DFT-PBEsol run on CdHgZnTe3(100) surface (Imm2, No. 44), 6.7 Å thick finished: computed VBM–CBM gap = 1.14 eV
HSE06@PBE run on GeSi5C6 (P3m1, No. 156), neutral carbon-on-germanium antisite defect, 48-site supercell finished: computed widest gap in the density of states around EF = 2.301 eV, computed HOMO-LUMO gap = 2.301 eV
DFT-PBEsol run on WMoN2 (P3m1, No. 156), neutral carbon interstitial, 32-site supercell finished: greatest distance moved by any host atom = 0.255 Å
DFT-PBE run on Pb3Ge2Si(11-20) surface (P3m1, No. 156), 4.5 Å thick finished: ionization potential (IP) = 4.40 eV
PBE+D3(BJ) run on Sn5S7Se3 (Cm), sheet, 1 layer finished: directionally averaged hole effective mass (harmonic mean) = 0.385 m_e
DFT-PBE run on In3AlP4 (Cm, No. 8) finished: crystal density = 4.129 g/cm3, avg. NN distance rNN = 2.480 Å, mean interatomic distance between aluminum and its 4 nearest neighbouring atoms = 2.431 Å
DFT (LDA) run on 3R-MoSSe (R3m, No. 160), two-dimensional (2D) nanosheet, 3-layer-thick film finished: directionally averaged hole effective mass (harmonic mean) = 0.900 m_e
vdW-DF-cx run on gamma-TaNO (remark: doubtful) finished: electron effective mass = 1.16 m_e
DFT-PBEsol run on ZrTaSe2Te2 (P2/m, No. 10), neutral zirconium vacancy defect, 24-site supercell finished: electronic density of states near the Fermi level (within about 0.4 eV) = 0.442 states/eV per atom
PET-OMat-S (machine-learned potential) run on Al8As7Sb (C2, No. 5), zinc-on-aluminum substitution (site 2 of 4), 1 out of 16 finished: energy of substitution = 0.79 eV
DFT-PBEsol run on rhombohedral Sb, substitutional tellurium atom, 1 out of 32 finished: electronic density of states near the Fermi level (within about 0.4 eV) = 0.300 states/eV per atom
TPSS run on Bi2Te2Se, neutral bismuth-on-selenium antisite defect in a sheet, 35-site supercell finished: work function = 5.15 eV
DFT-PBEsol run on SbSeBr (Pnma), Te substituting for Br, 1 in 8 finished: energy of substitution = 1.86 eV
DFT (LDA) run on PtPdSe2S2 (P21) finished: computed HOMO-LUMO gap = 0.057 eV
DFT (r2SCAN) run on In2NAs(100) surface (Pmn21, No. 31), 5.8 Å thick finished: surface formation energy = 0.62 J m⁻²
DFT-PBE run on SnSi2Ge3 (P3m1, No. 156), vanadium-on-tin substitution, 1 out of 4 (remark: doubtful) finished: energy of substitution = 1.35 eV
optB88-vdW run on W4Mo(110) surface (C2/m, No. 12), 12.7 Å thick finished: electronic density of states near the Fermi level (within about 0.2 eV) = 0.725 states/eV per atom
PBE+D3(BJ) run on hexagonal GaTe (P63/mmc, No. 194), two-dimensional (2D) nanosheet, 2-layer-thick film finished: energy of cleavage = 0.31 J m⁻²
DFT (LDA) run on orthorhombic SiSe2, aluminum-on-silicon substitution, 8.33% Al doping, +1% biaxial strain in the (100) plane (remark: doubtful: the moment doesn't fit the electron count, so bands are partly filled on this k-mesh) finished: computed widest gap in the density of states around EF = 1.354 eV, computed HOMO-LUMO gap = 0.000 eV [lab value: undoped SiSe2 (phase not stated): band gap 2.4 eV]
MACE-MPA-0 (machine-learned potential) run on SrCaCu3O5 (Imm2, No. 44) finished: highest phonon frequency at q = 0 for the cell used in the calculation = 524.1 1/cm
LDA+U run on Cr2F3Cl3 (R3), sheet, 1 layer finished: computed VBM–CBM gap = 2.20 eV
SevenNet-0 (machine-learned potential) run on RuCoPtNi(110) surface (P4mm, No. 99), 5.6 Å thick finished: surface formation energy = 2.27 J m⁻²
DFT-PBE run on TaGeSi (P3212, No. 153), tin-on-tantalum substitution, 1 out of 9 finished: unit-cell edge length a = 4.930 Å, c-axis length = 6.831 Å, average distance from the impurity site to the 10 nearest atoms = 2.898 Å, change in average atomic volume = 3.124 %
DFT (LDA) run on α-Ga2O3, magnesium-on-gallium substitution, 1 out of 16 (remark: doubtful: it includes the strain energy of another functional's geometry) finished: energy of substitution = 0.68 eV